Simulation summary

compound; system; functional; remark; result
Si(100) 2×1 with both atoms of every dimer bearing one Cl; "etch step Cl2(g) → Cl (near the surface, with no covalent bond to it) + Cl (on a further Si), with none of the surface's bonds parted (the first reaction of Cl2 near the Si-Ge back bond of (*Ge)SiCl3; once the site has reacted with 2 Cl2; Ge in place of three of the site's Si neighbours), 1.18 nm² surface cell"; RPBE//r²SCAN+rVV10; "not checked against measurements; includes the strain of a crowded layer"; adsorption energy before reaction (negative if bound) 0.11 eV
amorphous SiO2 with 4.1 OH per nm²; "etch step (*O)2SiF2 + HCl(g) → (*O)SiClF2 + *OH (HCl breaking the Si-O back bond; once the site has reacted with 1 HF), at a site where one Si atom starts bonded to F at 1.57, F at 1.57, O at 1.61, O at 1.61 Å, 1.45 nm² cell"; ωB97M-V//r²SCAN+rVV10; "not checked against measurements; one patch of a glass that a learned potential made; one site of one small amorphous model; the surface is metastable, as it has a lower form"; "adsorption energy before reaction (negative if bound) -0.42 eV; reaction energy from the separated reactants to the product 0.02 eV; reaction energy ΔE = E(product) − E(separated reactants), most favorable site found -0.05 eV"